Computed values

| formula | symmetry | system | functional | remark | result |
|---|---|---|---|---|---|
| Sc₅PSe₄ | I4/m | -0.8% uniaxial strain parallel to [100] | r²SCAN | - | near-Fermi-level density of states (DOS, window half-width ≈ 0.2 eV) 0.468 states/eV per atom; strain energy per atom 0.621 meV/atom; uniaxial normal stress (compression negative) -1.150 GPa |
| rammelsbergite (NiAs₂) | Pnnm | +2.25% (001) biaxial strain | optB88-vdW | - | near-Fermi-level density of states (DOS, window half-width ≈ 0.2 eV) 0.420 states/eV per atom |
| TiTaRe₄ | F4̄3m | cell parameters taken from TiTaCr₄ | SOGGA | - | near-Fermi-level density of states (DOS, window half-width ≈ 0.2 eV) 0.864 states/eV per atom |
| Zr2VRh3 | Immm | - | BEEF-vdW | - | near-Fermi-level density of states (DOS, window half-width ≈ 0.2 eV) 1.002 states/eV per atom |
| BaIrO₂ | Cmcm | (010) plane strained biaxially by +2%, remaining dimensions unchanged | rVV10+SOC | - | near-Fermi-level density of states (DOS, window half-width ≈ 0.2 eV) 0.422 states/eV per atom |
| Sc₃CoAu₂ | P4/mmm | - | MGGAC | - | near-Fermi-level density of states (DOS, window half-width ≈ 0.2 eV) 0.576 states/eV per atom; spin polarization around the Fermi energy 12.11 %; maximum local spin moment 1.427 μB |
| Fe₅Co₄Ni | P4/m | applied [100]–[001] shear of +1.5% | GGA-PBEsol | - | near-Fermi-level density of states (DOS, window half-width ≈ 0.2 eV) 0.981 states/eV per atom; spin polarization around the Fermi energy -69.73 %; maximum local spin moment 2.688 μB; strain energy per atom 1.098 meV/atom; shear stress component 2.136 GPa |
| NbRh₂ | Fd3̄m | - | r2SCAN-L | - | near-Fermi-level density of states (DOS, window half-width ≈ 0.2 eV) 1.501 states/eV per atom |
| Sc₂FeVO₆ | R3 | (0001) plane strained biaxially by -2.4%, remaining dimensions unchanged | rMS-RPBEl | doubtful: a control may not isolate what it is meant to, or may not be quite as described | near-Fermi-level density of states (DOS, window half-width ≈ 0.2 eV) 0.757 states/eV per atom |
| La₂RhIn₄Ge₂ | I4/mmm | - | GGA-PBEsol | - | near-Fermi-level density of states (DOS, window half-width ≈ 0.2 eV) 0.433 states/eV per atom; Voigt–Reuss–Hill shear modulus 42.58 GPa; E_Hill 107.8 GPa; elastic stiffness c11 130.6 GPa; elastic stiffness c12 46.71 GPa; elastic stiffness c13 45.51 GPa |
| Mg₂Hf₂Mn | I4/mmm | - | GGA-PBEsol | doubtful | near-Fermi-level density of states (DOS, window half-width ≈ 0.2 eV) 0.622 states/eV per atom |
| body-centered cubic V | - | +1.5% uniaxial strain parallel to [111] | GGA-PBEsol | - | near-Fermi-level density of states (DOS, window half-width ≈ 0.2 eV) 1.749 states/eV per atom; ⟨v_F⟩ 4.031 10⁵ m/s; strain energy per atom 0.115 meV/atom; uniaxial normal stress (compression negative) 0.815 GPa |
| MoZrW2C4 | P2/m | - | optB88-vdW | - | near-Fermi-level density of states (DOS, window half-width ≈ 0.2 eV) 0.470 states/eV per atom |
| MgPt₅Al₂ | I4/mmm | - | v2-sregTM | - | near-Fermi-level density of states (DOS, window half-width ≈ 0.2 eV) 0.315 states/eV per atom |
| Pt₅S | C2/m | - | WC | - | near-Fermi-level density of states (DOS, window half-width ≈ 0.2 eV) 0.849 states/eV per atom |
| CdLi₅ | P6̄2m | - | GGA-PBEsol | - | near-Fermi-level density of states (DOS, window half-width ≈ 0.2 eV) 0.418 states/eV per atom |